{"formula": "amorphous Zn2SiO4", "case": "reaction Zn-O + CH3OH → Zn-OCH3 + H-O of one molecule with one Zn-O bond, at one 2.11 Å bond picked as typical, with the attacked Zn bonded to 4 O, and the leaving O to 1 Si and 3 Zn at angles of 83°, 85° and 125° to the bond, with the molecule beside it, before it reacts", "xc": "r2SCAN+rVV10", "remark": "a learned potential made the glass; other bonds change too", "separation between the Zn under attack and the departing O [Å]": 2.12, "Zn–O distance (attacked atom to the molecule's O) [Å]": 3.76, "O(molecule)–H(transferred) distance [Å]": 1.03, "separation between the departing oxygen and the hydrogen being transferred [Å]": 4.40}